With r²SCAN, we obtain for RbAlBr₃Cl₃ (space group P1) a calculated bandgap energy of 2.39 eV.

With r²SCAN, we obtain for Cs₂NaAsBr₆ (space group Fm3̄m) a calculated bandgap energy of 2.75 eV.